Simulation summary

Q: What does DFT (LDA) give for akimotoite (MgSiO3) (space group R-3) (remark: doubtful: it includes the strain energy of another functional's geometry)?
A: The E − E(P21/c) is 25.29 meV per atom.